Calculated properties

Sc3Zn4Si2 (space group P-62m) by hybrid DFT (HSE06) → formation energy per atom -0.60 eV atom⁻¹
SrAgSn (space group P6_3/mmc) by SOGGA → computed band-gap energy 0.00 eV
NaSbO2 (sodium antimonite) (space group C2/c) by DFT (PBEsol) (remark: doubtful: it relaxed to a cell whose proportions differ from the given one's by over 8%) → electron effective mass m* 0.40 m0
Al4NAs3 (space group Amm2) by DFT (r2SCAN) → lowest zone-center optical phonon frequency (negative if imaginary) 62.88 cm⁻¹
MgHfN2 (space group I41/amd) by DD-RSH-CAM → computed smallest direct gap 1.903 eV
Mg3ZnO4 (space group P-6m2), +1% uniaxial strain parallel to [11-20] by DFT (r2SCAN) → strain energy per atom 0.327 meV/atom, longitudinal stress in uniaxial tension (+) or compression (−) 1.010 GPa
BaCa3Si8 (space group R32) by DFT (LDA) → formation energy per atom -0.44 eV atom⁻¹
lithium niobate-type zinc metagermanate by HSE06+BSE → RI at 589 nm (incl. excitons) 2.111
Ca2NiPtGa (space group Imm2), at a pressure of 4.5 GPa by DFT (r2SCAN) → lowest zone-center optical phonon frequency (negative if imaginary) 105.2 cm⁻¹
Mg2HfTiO6 (space group R3), +1.5% uniaxial strain along [0001], other dimensions held by r2SCAN-L → strain energy per atom 1.845 meV/atom, longitudinal stress in uniaxial tension (+) or compression (−) 4.308 GPa
In5NAs3Sb (space group R3m), at a pressure of 2 GPa by DFT (r2SCAN) → computed band-gap energy 0.00 eV
Zr2TiCu (space group P4/mmm) by PET-OMat-S (machine-learned potential) → Hill shear modulus 44.14 GPa, modulus of elasticity (Hill average) 115.7 GPa, c11 161.0 GPa, c12 61.33 GPa, c13 84.31 GPa, c33 134.7 GPa
Zr6NiIn2 (space group P-62m) by hybrid DFT (HSE06) → density of states N(E) averaged over approximately EF ± 0.4 eV 0.863 states/eV per atom
InGa3Te3S (space group P3m1), +2% equibiaxial strain in (0001), other strain components zero by rVV10 → strain energy per atom 6.157 meV/atom, mean biaxial stress (tension positive) 1.543 GPa
LuScSe2BrCl (space group Pmm2), at the lattice parameters of LuScS2BrCl by HSE06+D3 (remark: without LO-TO splitting) → highest-frequency Γ mode without LO–TO splitting 307 cm⁻¹
Ta2NbRh (space group P4/mmm) by DFT (r2SCAN) → ρ 13.83 g/cm³, average nearest-neighbour interatomic distance 2.792 Å, length of lattice vector a 4.516 Å, length of lattice vector c 3.283 Å, ⟨d⟩ from the Rh site to its 8 NNs 2.792 Å
SrMgAu2Al2 (space group P-3m1) by DFT (r2SCAN) (remark: without LO-TO splitting) → highest-frequency Γ mode without LO–TO splitting 306 cm⁻¹
TiMoCu2Ge4 (space group P4mm) by PET-OMat-S (machine-learned potential) → B0 123 GPa
LuPdCuSn (space group F-43m) by HSE12s → density of states N(E) averaged over approximately EF ± 0.2 eV 0.236 states/eV per atom, mean carrier speed at the Fermi energy 7.837 10⁵ m/s, Hill shear modulus 32.70 GPa, modulus of elasticity (Hill average) 89.04 GPa, c11 129.4 GPa, c12 96.14 GPa
PtPbBiO6 (space group P312), +2.4% biaxial strain in the (0001) plane by vdW-DF3-opt2 → density of states N(E) averaged over approximately EF ± 0.2 eV 0.390 states/eV per atom, strain energy per atom 9.548 meV/atom, mean biaxial stress (tension positive) 4.585 GPa
Sr8IrRu3 (space group Pm-3m) by hybrid DFT (HSE06) → density of states N(E) averaged over approximately EF ± 0.4 eV 0.435 states/eV per atom, Hill shear modulus 14.75 GPa, modulus of elasticity (Hill average) 38.87 GPa, Γ-point frequency of the computational cell's topmost phonon branch 158.1 cm⁻¹, Poisson's ratio from the Hill-averaged bulk and shear moduli 0.317, vL (polycrystal) 3.235 km s⁻¹
Zr8AgAuGa2 (space group P422) by MACE-MPA-0 (machine-learned potential) → S-wave velocity of the polycrystalline material 1.883 km s⁻¹, Debye characteristic temperature from elastic data 228.6 K
Ti4Cr (space group I4/m), at the lattice parameters of V4Cr by DFT (PBEsol) → density of states N(E) averaged over approximately EF ± 0.2 eV 1.184 states/eV per atom
BaSr3Co2Pd2N2 (space group Fmmm), +1% equibiaxial strain in (010) by DFT (PBEsol) (remark: without LO-TO splitting) → highest-frequency Γ mode without LO–TO splitting 817 cm⁻¹
Mg4La2AlInO2 (space group I4/mmm) by LDA (VWN) → density of states N(E) averaged over approximately EF ± 0.2 eV 0.252 states/eV per atom
CsAu3S2 (space group P-3m1) by DFT (PBEsol) → formation energy per atom -0.46 eV atom⁻¹
Heusler ScPd2Sn (space group Fm-3m), +2% uniaxial strain along [001] by DFT (r2SCAN) → ρλ perpendicular to the c-axis 14.39 10⁻¹⁶ Ω m², ρλ product along [001] 13.65 10⁻¹⁶ Ω m², strain energy per atom 0.884 meV/atom, longitudinal stress in uniaxial tension (+) or compression (−) 0.798 GPa
CdHg3Te4 (space group R3m) by optB88-vdW → formation energy per atom -0.16 eV atom⁻¹
NiAuPb2 (space group P-3m1) by DFT (r2SCAN) → length of lattice vector a 4.361 Å, length of lattice vector c 5.307 Å, ρ 12.73 g/cm³, average nearest-neighbour interatomic distance 2.708 Å, minimum first-shell coordination distance d_min of Pb 2.762 Å, maximum first-shell bond length around lead 2.940 Å
LiScAuAl (space group F-43m) by DFT (PBEsol) → c44 90.32 GPa, Poisson's ratio from the Hill-averaged bulk and shear moduli 0.240, vL (polycrystal) 5.080 km s⁻¹, S-wave velocity of the polycrystalline material 2.972 km s⁻¹, Debye characteristic temperature from elastic data 388.3 K
MgMoPt6 (space group P4/mmm) by HSE12 → computed band-gap energy 0.00 eV
SnGe5N8 (space group F-43m), +0.8% equibiaxial strain in (001) by hybrid DFT (HSE06) → computed smallest direct gap 3.005 eV